DFT results

## O9Pb3Sc4 (space group #148), lattice parameters set to Ba3Sc4O9 values
r²SCAN results
remark: without LO-TO splitting
maximum zone-center phonon frequency (no LO-TO splitting): 699 1/cm

## YAuSTe (space group R-3m)
HSE results
remark: without LO-TO splitting
maximum zone-center phonon frequency (no LO-TO splitting): 281 1/cm

## AgGaTe2 (space group I-42d), -3% biaxial strain in the (110) plane
r²SCAN results
remark: without LO-TO splitting
maximum zone-center phonon frequency (no LO-TO splitting): 213 1/cm

## BaGaIrSr (space group #160)
HSE results
remark: without LO-TO splitting
maximum zone-center phonon frequency (no LO-TO splitting): 200 1/cm